First-principles data

formula & symmetry & system & theory & theoretical smallest valence-to-conduction band gap at the same k-point [eV] \\
\hline
KLaHf2O6 & Amm2 & at 8 GPa & DFT (PBE) & 3.754 \\
Cd4SeTe3 & R3m & +1% biaxial strain in the (10-10) plane & SCAN & 0.586 \\